First-principles data

rev-vdW-DF2 run on Ta in place of one Si atom 5.4 Å below the Sc-terminated ScSi(010) surface, axes c < a < b (remark: run without spin, though it may be magnetic) finished: signed vertical distance of Ta above the clean slab's top atoms = -5.24 Å, off-center displacement of Ta = 0.15 Å, minimum Ta–Si interatomic distance = 2.55 Å, minimum Ta–Sc interatomic distance = 2.80 Å, Bader charge on Ta = -0.97 e, maximum host-atom displacement = 0.20 Å
PBEsol on HSE06 geometries run on C [#227], substitutional Ag atom (Ag_C), charge -2, spin 1/2, about Cs symmetry, nucleus: Ag with 12 C at 1.90 to 2.59 Å, part of the defect, 1.91 Å from the atom with the most spin finished: spin-up minus spin-down electron count in the atom's Voronoi cell = 0.211 electrons
rev-vdW-DF2 run on outer-site C_N defect in freestanding single-layer WSi2N4 (remark: depends on the cell's size; not checked against measurements) finished: formation energy when neutral (from graphite and N2 gas) = 3.13 eV
r2SCAN+rVV10 run on Y-doped m-HfO2 (P21/c, 6.25% cation substitution, charge-compensating vacancies at 1.56% of O sites, dopants sequentially filling neighboring cation planes normal to the polar-phase b axis), no external stress, supercell composition Hf30Y2O63 finished: average QTAIM atomic charge of O = -1.37 e
rev-vdW-DF2 run on Pd(111) (clean surface), ordered monolayer of the amine C12H27N (R-NH2 → RNH2*, R = dodecyl), coverage 4.36 molecules nm⁻², 2 per surface cell (remark: this kind of calculation missed its lab check; r2SCAN+rVV10's magnetism here may be an artefact; such tilts were far too large) finished: mean θ_tilt (tail axis to surface normal) = 40.5 deg
r²SCAN run on TiSi2 [#63], C49 phase (a < c < b setting), uniaxial tensile stress along [010], all other stress components relaxed finished: volume change at 1% tensile strain = 0.7 %, volume change at 2.5% tensile strain = 1.8 %, volume change at 5% tensile strain = 3.5 %, volume change at 7.5% tensile strain = 5.3 %, volume change at 10% tensile strain = 7.0 %, volume change at 12.5% tensile strain = 8.7 %
LAK on r2SCAN geometries run on amorphous In-Ga oxide (In:Ga = 1:5), H atom (of a hydroxyl; nearest O at 0.978 and 1.75 Å; its O has Ga at 1.91 Å (which has 6 O), Ga at 2.13 Å (4 O), Ga at 2.18 Å (5 O)) at interstitial H (charge -1; as a hydroxyl; nearest metals Ga at 2.2 Å, Ga at 2.3 Å, Ga at 2.3 Å, Ga at 2.6 Å and Ga at 2.7 Å) (remark: such values missed their lab check, which had only other elements; a learned potential made the glass; metals trap two of the electrons, and in HSE06 such forms are almost never as stable as charge +1; includes a lasting rearrangement of the glass) finished: C_Q (e²qQ/h) of ²H = 0.241 MHz, EFG asymmetry parameter η = 0.07
HISS run on an O vacancy with added 2 F near the interface of Al2O3 on As-terminated In0.5Ga0.5As(001), 1.0 Å into the amorphous Al2O3 from interface 1, the upper As-terminated (001) face of In0.5Ga0.5As against Al2O3 (remark: one site in one model; includes a wider rearrangement of the stack; not checked against measurements) finished: passivation reaction energy Er (products minus reactants) using F2 molecules as the reference, with the Fermi level halfway between the In0.5Ga0.5As band edges = -9.89 eV, passivation reaction energy (negative if exothermic) from 2 HF, releasing H2 (Fermi level at mid-gap of In0.5Ga0.5As) = -3.81 eV
transition-state theory on HSE06-D3(BJ)//r2SCAN+rVV10 run on β2(2×4) reconstruction of otherwise bare InAs(001), reaction AsH2C(CH3)3(g) + Cl* → AsHC(CH3)3* + HCl(g) (exchange with a surface group; the molecule's H atom bonds to the surface group's Cl atom, and the rest of the molecule stays on the surface) at a surface In atom at the trench's edge, H on an adjacent As, 2.96 nm² surface cell (remark: not checked against measurements; a lower path may exist; the products lie above the transition state; the saddle may be that of another motion) finished: log k (base 10, s⁻¹) referenced to the adsorbed state, T = 400 °C = 3.4, log k (base 10, s⁻¹) referenced to the adsorbed state, T = 550 °C = 5.3, log k (base 10, s⁻¹) referenced to the adsorbed state, T = 700 °C = 6.6
rev-vdW-DF2 on r2SCAN+rVV10 geometries run on vitreous Al2SiO5, one Ne atom (remark: not checked against measurements; a learned potential made the glass; in some cells counted from a lower form of the glass) finished: median lowest-site insertion energy E_ins (5 cells, free-gas reference, negative = bound) = 0.07 eV
a collision-limit estimate on PBE0-D3(BJ) with Lindemann falloff run on gas-phase reaction CHCCHCCO → CHCCHC + CO (remark: not checked against measurements; a species has a lower, rearranged form; the products need a change of spin) finished: common logarithm of an upper bound to k in s⁻¹ at 300 °C, N2 bath gas at 100 Pa = -19.4
r2SCAN on r2SCAN+rVV10 geometries run on vitreous GeSe, reaction Ge-Ge + H2S → Ge-SH + H-Ge of one molecule with one Ge-Ge bond, breaking one 2.59 Å bond picked to give a low-energy transition state, where the target Ge bonds to 3 Se and 1 Ge and the outgoing Ge to 2 Se and 2 Ge, making angles of 95°, 100° and 168° with the bond being broken (remark: the same calculation in r2SCAN+rVV10 missed its lab check on reaction energies; a learned potential made the glass; other bonds change too) finished: ΔEr with respect to the isolated gas molecule and the empty glass host (exothermic if < 0) = 0.93 eV
HSE run on baddeleyite (ZrO2), Ge–vacancy complex (Ge_Zr–Vac_O), charge +1, spin 1/2, on the O site with 3 Zr at a mean 2.09 Å, about C1 symmetry, nucleus: O with 1 Ge at 1.87 Å and 3 Zr at 2.19 to 2.34 Å, 1.87 Å from the atom with the most spin (remark: this charge is never the stable one) finished: ¹⁷O HFC principal value Aii (lowest in magnitude) = -7.63 MHz, principal component of A(¹⁷O) with the second-largest magnitude = -7.72 MHz, largest-magnitude principal value of the ¹⁷O hyperfine tensor = -20.3 MHz, core-polarisation term of the isotropic ¹⁷O HFCC = 2.91 MHz
PBEsol on r2SCAN geometries run on B-for-Ru substitution in amorphous Ru80P20, averaged over sites (remark: not checked against measurements; a learned potential made the glass) finished: substitution energy relative to bulk B and bulk Ru = 0.23 eV
HSE run on ordered Mg0.25Zn0.75Se [#215], Ru atom occupying a Zn lattice site (Ru_Zn), ordered phase of the alloy finished: upper limit of the stable charge-state range = 2 e, lowest thermodynamically stable charge state = -1 e
harmonic transition-state theory on r2SCAN+rVV10//rev-vdW-DF2 run on bond-breaking step that turns adsorbed CH2CNH into adsorbed CH2CN plus hydrogen adatom on Co/Si-terminated CoSi2(110) (remark: the same calculation in rev-vdW-DF2 missed its lab check on barriers) finished: log10 of the rate constant of the forward reaction in s⁻¹ at 200 °C = 0.9, log10 of the rate constant of the forward reaction in s⁻¹ at 300 °C = 3.1, log10 of the rate constant of the forward reaction in s⁻¹ at 400 °C = 4.6, log10 of the reverse rate constant in s⁻¹ at 300 °C, per site at unit coverages = 7.5, log10 of the reactive sticking coefficient at 300 °C = 0.0
r²SCAN run on B at the Σ13 (320)[001] STGB in fcc Cu, substituted for the most compressed Cu atom, one solute atom per 0.69 nm² of grain boundary (remark: this method missed its lab check) finished: E_seg relative to an interstitial site in bulk Cu (negative if bound) = -1.54 eV
ωB97M-V//ωB97X-D3(BJ) run on gas-phase conversion of Mo(OH)2Cl3 to Mo(OH)3Cl2 via protonolysis by H2O with release of HCl (remark: this method missed its lab check on transition metals' reaction enthalpies) finished: reaction enthalpy ΔHr (298 K) = 3.3 kJ/mol, ΔG_rxn (100 °C, 1 bar) = 6.2 kJ/mol, ΔG_rxn (200 °C, 1 bar) = 6.7 kJ/mol, ΔG_rxn (300 °C, 1 bar) = 7.2 kJ/mol, ΔG_rxn (400 °C, 1 bar) = 7.5 kJ/mol
GGA-PBEsol run on bare (110)-oriented Mo, band of the bend of CH bonded to two C and Mo (the 5th highest in wavenumber of 6 such; one mode per cell) at the reacting site after the step aniline → NHPh* + H* (aniline dissociates at a bond to H), 1.1 nm² surface cell (remark: not checked against measurements; the product may have lower forms) finished: infrared band strength per cell for out-of-plane polarisation = 2.2 km/mol
binary-encounter-Bethe (BEB) theory on G0W0 levels//ωB97X-D3(BJ) run on gaseous LuMe2, name: dimethyllutetium (remark: not checked against measurements) finished: total electron-impact ionization cross section at the peak = 12.5 Å², electron kinetic energy at the ionisation cross-section peak (E_peak) = 69 eV
BEEF-vdW on rev-vdW-DF2 geometries run on Pt(111) (clean surface), ordered monolayer of the carboxylic acid C12H24O3 (R-COOH → RCOO* + ½ H2, R = 11-hydroxyundecyl), coverage 5 molecules nm⁻², 1 per surface cell (remark: not checked against measurements) finished: reaction energy per molecule relative to the uncoated surface and gas-phase molecules (negative = favorable) = -0.57 eV, substrate workfunction (WF) before SAM deposition = 5.92 eV
rev-vdW-DF2 run on the reaction CHCO* → CH* + CO* on Al/Ru-terminated RuAl(110) (remark: this method missed its lab check) finished: activation energy from the adsorbed reactant = 0.40 eV
harmonic transition-state theory on r2SCAN+rVV10//rev-vdW-DF2 run on surface reaction IrCl(CO)3_ads → Ir(CO)3_ads + Cl_ads on Ir(111) with 7.8 × 10¹⁴ cm⁻² of preadsorbed O, supercell area of 1.03 nm² (remark: the same calculation in rev-vdW-DF2 missed its lab check on clean surfaces' barriers; may be too fast, as any rise to the separated fragments isn't counted) finished: log10 of the rate constant of the forward reaction in s⁻¹ at 200 °C = 3.8, log10 of the rate constant of the forward reaction in s⁻¹ at 300 °C = 5.3, log10 of the rate constant of the forward reaction in s⁻¹ at 400 °C = 6.4, base-10 logarithm of the reaction probability per incident gas molecule at 300 °C, if not blocked by the layer = 0.0
harmonic transition-state theory on optB88-vdW//rev-vdW-DF2 run on surface reaction CH3OH_ads → CH2OH_ads + H_ads on Rh(111) with 11.9 × 10¹⁴ cm⁻² of preadsorbed O, supercell area of 1.01 nm² (remark: the same calculation in rev-vdW-DF2 missed its lab check on clean surfaces' barriers; the barrier may be too high, as the path starts above the reactants' lowest state; any barrier to entering the layer is left out) finished: base-10 logarithm of the reaction probability per incident gas molecule at 300 °C, if not blocked by the layer = -5.7